Calculated properties

At the ωB97M-V//r²SCAN+rVV10 level, the reaction O-V(NMe2)3* → O-VH(NMe2)2* + MeN=CH2 (β-hydride elimination; following O-H* + V(NMe2)4 → O-V(NMe2)3* + HNMe2; the grafted V is bonded to one O of the surface) on α-cristobalite SiO2(101) with 4.9 single silanols per nm² (1.63 nm² cell) (remark: not checked against measurements; the reference surface isn't in its lowest form) shows an activation barrier (from the start of the path) of 2.13 eV, a reverse barrier (from the adsorbed products) of 0.74 eV and an overall barrier (largest rise from any state to a later one, desorption included) of 2.25 eV.
According to RPBE//r²SCAN+rVV10, the etch step (*N)2(*NH)Si(OH) + H2O(g) + H2O(g) → (*N)(*NH)Si(OH)2 + *NH + H2O(g) (H2O breaking the Si-N back bond (to *N), with a second H2O as the proton's relay) on β-Si3N4(0001) surface with 6.0 OH groups and 6.0 NH groups per nm² (in-plane cell area of 1.50 nm²) (remark: r2SCAN+rVV10 missed its lab check on barriers; the surface is metastable, as it has a lower form) has an activation barrier (from the adsorbed state) of 2.39 eV, a transition-state energy (relative to the separated reactants) of 1.91 eV and a reverse barrier (from an intermediate) of 0.73 eV.
According to r²SCAN+rVV10, the reaction CH3* + H* → CH4(g) (recombinative desorption) at facing atoms of two dimer rows (Ge-CH3 and Ge-H) on (001)-(2×1) surface of Si, clean away from the reaction site (surface supercell of 2.36 nm²) (remark: this method missed its lab check on barriers; a bare dimer is flat rather than buckled in some state; a state with two lone dangling bonds may have a lower, spin-polarized form) has an activation barrier of 2.21 eV.
According to rev-vdW-DF2//r²SCAN+rVV10, the etch step (*Si)3Si(OCH3) + HCl(g) → (*Si)2SiCl(OCH3) + *SiH (HCl breaking the Si-Si back bond) on Si(111), with one H on each top Si atom (1.15 nm² cell) (remark: r2SCAN+rVV10 missed its lab check on barriers) has an activation barrier (from the adsorbed state) of 1.68 eV, a transition-state energy (relative to the separated reactants) of 1.33 eV and a reverse barrier of 1.45 eV.